Computed values

r2SCAN predicts that PbNd2Si2S8 (Cc) has a formation enthalpy of -1.44 eV/atom.